Calculated properties

- wurtzite gallium nitride, Zn-on-Ga substitution next to a Zn-on-Ga substitution, charge -1, spin 1/2, about Cs symmetry, nucleus: Ga with 4 N at 1.93 to 1.95 Å, 1.93 Å from the atom with the most spin: r2SCAN on HSE06 geometries (remark: the isotropic part lacks core polarization; in a test radical the isotropic part was over 25% off the all-electron value) isotropic ⁶⁹Ga hyperfine coupling a -75.5 MHz, axial ⁶⁹Ga hyperfine coupling b (A∥ = a + 2b) -1.89 MHz